Computed values

Neutral Vac_Ga (site 2 of 2) in LiCdGa₂ [#10] (24-site supercell) was studied in PBE (remark: doubtful: the k-mesh, or the interpolation on it, may be too coarse), where its DOS within ~0.4 eV of EF equals 0.322 states/eV per atom.
the ordered Hf₀.₅Zr₀.₅S₂ (100) surface [#119] (d_slab = 5.1 Å) was studied in SCAN, where its computed band-gap energy equals 1.61 eV.
Ir₄Pd [#12] was studied in PBE, where its DOS within ~0.2 eV of EF equals 1.167 states/eV per atom.
Within r2SCAN, the LaCu₂Ge₂ (100) surface [#139] (d_slab = 4.2 Å) (remark: doubtful) is found to have a DOS within ~0.2 eV of EF of 0.310 states/eV per atom.
Within r2SCAN, ScCdInC₂ [#115] is found to have a mean atomic volume of 17.1 A^3/atom.
Pt4Ni3 [Cm] was studied in PET-OMat-S (machine-learned potential), where its bulk modulus B0 equals 218 GPa.
Within r2SCAN, the B1 yttrium monosulfide (001) surface (d_slab = 21.8 Å) is found to have a DOS within ~0.2 eV of EF of 0.395 states/eV per atom.
Within PET-OMat-S+D3(BJ) (machine-learned potential), neutral Te_Cd (next to 1 S, 1 Se and 2 Te) in Cd₄S₂SeTe [#6] (32-atom cell, μi = μi(pure element)) is found to have an E_f of 2.45 eV.
Within PBEsol, neutral Vac_Pd in PdAu₃ [#139] (Au-rich limit, 32-atom supercell) is found to have an E_f of 0.64 eV.
PbGeC₂ [#156] was studied in PET-MAD-S 1.6+D3(BJ) (machine-learned potential), where its VRH shear modulus G equals 80.87 GPa, its Young's modulus (Voigt–Reuss–Hill average) equals 198.4 GPa, its elastic stiffness constant C11 equals 238.3 GPa, its elastic stiffness constant C12 equals 67.77 GPa, its elastic stiffness constant C13 equals 48.43 GPa and its elastic stiffness constant C33 equals 285.4 GPa.
Within rVV10, PdPtTe₄O₁₀ [#2] is found to have a lattice parameter a of 5.573 Å, a cell length b of 6.822 Å, a unit-cell parameter c of 7.492 Å, a density ρ of 6.613 g/cc, a mean nearest-neighbour distance of 1.958 Å and a mean interlayer spacing ⟨d⟩ of 5.041 Å.
Within PBEsol, neutral Vac_Mo (site 1 of 2) in Ta₂Mo₂AsP₃ [#8] (24-atom cell, μi = μi(pure element)) is found to have an E_f of 2.47 eV.
Sn substituting for Mg in MgLaGa [P31m] (1 in 9) was studied in r²SCAN+rVV10 (remark: doubtful: it includes the strain energy of another functional's geometry), where its ΔE_sub equals -0.30 eV.
Within rVV10, rock salt magnesium oxide is found to have a computed band-gap energy of 4.46 eV. As measured, it has a band gap of 8.0 eV (rock-salt, approximate value).
Within PET-OMat-S (machine-learned potential), neutral Vac_Ir (8-fold site) in Mg₂Ir₄GaSb [#166] (32-atom cell, μi = μi(pure element)) is found to have an E_f of 0.30 eV.
the VWN₂ (100) surface [#44] (d_slab = 9.8 Å) was studied in BLYP, where its DOS within ~0.2 eV of EF equals 0.473 states/eV per atom.